First-principles data

[r2SCAN+rVV10] NaTlCd2Cl6 (space group C2/c): Bader volume averaged over Na sites = 9.5 Å^3, Bader volume averaged over Tl sites = 29.2 Å^3, Bader volume averaged over Cd sites = 18.3 Å^3, Bader volume averaged over Cl sites = 32.4 Å^3
[r2SCAN+rVV10] C11H9NO2 (space group P-1): Bader volume averaged over C sites = 9.7 Å^3, Bader volume averaged over H sites = 6.1 Å^3, Bader volume averaged over O sites = 16.5 Å^3, Bader volume averaged over N sites = 15.7 Å^3
[r2SCAN+rVV10] NaYTe2 (sodium yttrium telluride) (space group R-3m): Bader volume averaged over Na sites = 10.1 Å^3, Bader volume averaged over Y sites = 16.4 Å^3, Bader volume averaged over Te sites = 49.0 Å^3
[r²SCAN] intermetallic V4MnGa (space group P4/mmm): Bader volume averaged over V sites = 12.8 Å^3, Bader volume averaged over Mn sites = 15.5 Å^3, Bader volume averaged over Ga sites = 16.5 Å^3
[r²SCAN] Ti3RhAl2N (titanium rhodium aluminum nitride) (space group Fd-3m): Bader volume averaged over Ti sites = 10.7 Å^3, Bader volume averaged over Rh sites = 29.5 Å^3, Bader volume averaged over Al sites = 10.3 Å^3, Bader volume averaged over N sites = 12.0 Å^3
[r²SCAN] NaBa3Nd3Si6O20 (space group Ama2): Bader volume averaged over Na sites = 9.8 Å^3, Bader volume averaged over Ba sites = 25.0 Å^3, Bader volume averaged over Nd sites = 16.5 Å^3, Bader volume averaged over Si sites = 2.8 Å^3, Bader volume averaged over O sites = 17.1 Å^3
[r2SCAN+U] FrCoTiOF5 (space group Imma): Bader volume averaged over Fr sites = 40.2 Å^3, Bader volume averaged over Co sites = 9.1 Å^3, Bader volume averaged over Ti sites = 6.7 Å^3, Bader volume averaged over O sites = 15.1 Å^3, Bader volume averaged over F sites = 14.1 Å^3
[r2SCAN+rVV10] K2Sc2NpS6 (potassium scandium neptunium sulfide) (space group C2/m): Bader volume averaged over K sites = 21.5 Å^3, Bader volume averaged over Sc sites = 10.2 Å^3, Bader volume averaged over Np sites = 18.8 Å^3, Bader volume averaged over S sites = 32.1 Å^3
[r²SCAN] intermetallic LaNi2GaSn (space group P4/nmm): Bader volume averaged over La sites = 21.8 Å^3, Bader volume averaged over Ni sites = 16.5 Å^3, Bader volume averaged over Ga sites = 17.2 Å^3, Bader volume averaged over Sn sites = 22.7 Å^3
[r²SCAN] intermetallic SrCuAu4Zn2 (space group R-3m): Bader volume averaged over Sr sites = 19.5 Å^3, Bader volume averaged over Cu sites = 11.0 Å^3, Bader volume averaged over Au sites = 24.1 Å^3, Bader volume averaged over Zn sites = 13.4 Å^3
[r2SCAN+rVV10] C9H14O3 (space group P-1): Bader volume averaged over C sites = 8.4 Å^3, Bader volume averaged over H sites = 5.8 Å^3, Bader volume averaged over O sites = 16.2 Å^3
[r²SCAN] MgRu2O6 (magnesium ruthenium oxide) (space group P42/mnm): Bader volume averaged over Mg sites = 4.6 Å^3, Bader volume averaged over Ru sites = 9.8 Å^3, Bader volume averaged over O sites = 11.9 Å^3
[r2SCAN+U] CsNp(SO4)2 (space group P21/c): Bader volume averaged over Cs sites = 34.7 Å^3, Bader volume averaged over Np sites = 18.3 Å^3, Bader volume averaged over S sites = 3.4 Å^3, Bader volume averaged over O sites = 15.3 Å^3
[r²SCAN] SrZn3(CO3)4 (space group R32): Bader volume averaged over Sr sites = 15.9 Å^3, Bader volume averaged over Zn sites = 8.9 Å^3, Bader volume averaged over C sites = 3.0 Å^3, Bader volume averaged over O sites = 13.1 Å^3
[r2SCAN+rVV10] Sr2MnSnSe5 (strontium manganese tin selenide) (space group Cmc21): Bader volume averaged over Sr sites = 19.5 Å^3, Bader volume averaged over Mn sites = 14.5 Å^3, Bader volume averaged over Sn sites = 17.7 Å^3, Bader volume averaged over Se sites = 33.6 Å^3
[r2SCAN+rVV10] K3NaAg2P2 (potassium sodium silver phosphide) (space group Pm): Bader volume averaged over K sites = 21.6 Å^3, Bader volume averaged over Na sites = 11.8 Å^3, Bader volume averaged over Ag sites = 28.4 Å^3, Bader volume averaged over P sites = 37.7 Å^3